Simulation summary

Formula & Space group & Theory & Result \\
\hline
Mn2RuTe6 & P-31m, trigonal & r2SCAN+rVV10 & mean atomic volume 25.5 A^3/atom \\
Ti2IrB2 & P4/mbm, tetragonal & r²SCAN & number of 3d electrons per titanium atom in filled states 2.8; centroid of the occupied Ti 3d PDOS (EF = 0) -2.87 eV; number of 5d electrons per iridium atom in filled states 7.8; centroid of the occupied Ir 5d PDOS (EF = 0) -4.12 eV; number of 2p electrons per boron atom in filled states 2.7; centroid of the occupied B 2p PDOS (EF = 0) -4.02 eV \\
PbMoF5 & C2/c & r2SCAN+U & effective mass of holes at 9° to the a-axis 39 m₀; hole effective mass along [010] 40 m₀ \\
Hf3TaRh2 & P4/mmm & r²SCAN & real part of the relative permittivity at 633 nm -8.5; imaginary part of the dielectric function at 633 nm 15 \\
La2Mn3Cu9P7 & P-6, hexagonal & r²SCAN & DOS at EF 0.074 per eV per atom \\
Hf6CoAl2 & P-62m, hexagonal & r²SCAN & theoretical band gap in the presence of spin-orbit coupling 0.00 eV \\
KHgBe2F8 & C2/m & r²SCAN & modulus of the Hg atomic spin moment with SO coupling 0.30 μ_B \\
K2SiTe3O12 & R-3m, rhombohedral & r²SCAN & energy spacing of the two uppermost valence bands 0.22 eV \\
In2ZrF6 & P-3m1, trigonal & r²SCAN & K/μ 1.33; longitudinal wave velocity 2.54 km s⁻¹; sound velocity vT (shear mode) 1.56 km s⁻¹; average sound speed v_avg 1.72 km s⁻¹; T_Debye 185 K; κph,min 0.41 W m⁻¹ K⁻¹ \\
MgRh6GeAs3 & P-6m2, hexagonal & r²SCAN & ε2 at 0.5 eV excluding the intraband (Drude) term 51; ε2 at 0.75 eV excluding the intraband (Drude) term 38; ε2 at 1 eV excluding the intraband (Drude) term 32; ε2 at 1.25 eV excluding the intraband (Drude) term 27; ε2 at 1.5 eV excluding the intraband (Drude) term 23; ε2 at 2 eV excluding the intraband (Drude) term 19 \\
YRh2Ga & P4/mmm & r²SCAN & DOS at EF 0.18 per eV per atom \\
Fe2V4O13 & P21/c, monoclinic & HSE06 & theoretical direct band gap 3.59 eV \\
Y2ZrIr2In3 & Amm2, orthorhombic & r²SCAN & real part of the relative permittivity at 633 nm -1.8; imaginary part of the dielectric function at 633 nm 21 \\
C24H44Cu2O10 & P-1, triclinic & r2SCAN+rVV10 & effective mass of holes in the a direction 39 m₀ \\
Sn2SeS3 & Cm & r2SCAN+rVV10 & K/μ 1.59; longitudinal wave velocity 3.64 km s⁻¹; sound velocity vT (shear mode) 2.13 km s⁻¹; average sound speed v_avg 2.37 km s⁻¹; T_Debye 244 K; κph,min 0.53 W m⁻¹ K⁻¹ \\
UO2Br & Cmcm, orthorhombic & r2SCAN+rVV10 & mean U Bader volume 16.0 Å3; mean O Bader volume 14.6 Å3; mean Br Bader volume 37.7 Å3 \\
Li2ZnCoF6 & R3, rhombohedral & r2SCAN+U shifted to the HSE06 gap & photon energy hν at the 1 per micron onset of direct absorption 6.31 eV; theoretical onset energy in excess of the band gap Eg 1.08 eV; photon energy hν at the 10 per micron onset of direct absorption 7.99 eV; absorption coefficient at 589 nm from direct transitions 0.00 per μm; limiting efficiency of a 0.5-micrometre-thick solar cell based on the direct absorption spectrum 0.0 % \\
La2Rh4IrB4 & Fmmm, orthorhombic & r²SCAN & mean atomic volume 14.3 A^3/atom \\
eakerite (Ca2Al2SnSi6O18(OH)2·2H2O) & - & r²SCAN & conduction-band effective mass 0.56 m₀ \\
CdP3 & Pmmn & r²SCAN & enthalpy of formation -0.09 eV per atom \\
Ti5P2 & C2/c & r²SCAN & DOS at EF 0.75 per eV per atom \\
Rb4K2Fe2O5 & C2/m, monoclinic & HSE06 & maximum absolute local magnetic moment on Fe (atomic-sphere integration) 3.26 μ_B; maximum absolute local magnetic moment on O (atomic-sphere integration) 0.14 μ_B \\
CsAlP2Se3S4 & C2, monoclinic & r2SCAN+rVV10 & nearest-neighbour bond length d(P–S) 2.02 Å; nearest-neighbour bond length d(P–Se) 2.17 Å; nearest-neighbour bond length d(Al–S) 2.41 Å; nearest-neighbour bond length d(Cs–Se) 3.61 Å \\
PaU3S4 & R-3m, rhombohedral & HSE06 & theoretical bandgap energy 0.00 eV \\
Cs2HfBr4Cl2 & C2/m & r2SCAN+rVV10 & E_hull 18 meV per atom; cohesive energy Ec 3.94 eV per atom; density 4.68 g/cm3; energy of formation including the spin-orbit interaction -2.068 eV per atom \\
CaMn2ZrO6 & R3, rhombohedral & r2SCAN+U & stiffness matrix element C11 286 GPa; stiffness matrix element C12 143 GPa; stiffness matrix element C13 86.1 GPa; stiffness matrix element C33 168 GPa; stiffness matrix element C44 62.6 GPa; stiffness matrix element C14 4.4 GPa \\
Cu2SiSe3 & Cc, monoclinic & r²SCAN & valence-band hole effective mass at an angle of 7° to the reciprocal axis c* 0.28 m₀; hole effective mass along [010] 1.3 m₀; effective mass of holes at 7° to the a-axis 2.7 m₀ \\
Zr2Pt2Ga & C2/c & r²SCAN & mean Zr Bader volume 14.1 Å3; mean Pt Bader volume 22.5 Å3; mean Ga Bader volume 16.6 Å3 \\
FeAu4 & I4/mmm, tetragonal & r²SCAN & plasma frequency 6.87 eV; root-mean-square Fermi velocity 8.43 ×10⁵ m/s; ρλ 10.2 ×10⁻¹⁶ Ω m²; lowest plasma frequency ωp 6.46 eV; maximum plasma energy ħω_p 7.06 eV; product of bulk resistivity and mean free path (ρ0λ) along the optimal axis 9.02 ×10⁻¹⁶ Ω m² \\
Ag3BO3 & R-3c, rhombohedral & r²SCAN & mean Bader charge on silver atoms 0.60 e; mean Bader charge on boron atoms 2.41 e; mean Bader charge on oxygen atoms -1.40 e \\
Ti2Ni2Cu2GaAl & P-4m2, tetragonal & r²SCAN & mean Ti Bader volume 9.7 Å3; mean Ni Bader volume 16.1 Å3; mean Cu Bader volume 14.7 Å3; mean Ga Bader volume 14.1 Å3; mean Al Bader volume 7.7 Å3 \\
Pd8ZnAs2 & Cm, monoclinic & r²SCAN & stiffness matrix element C46 2.0 GPa \\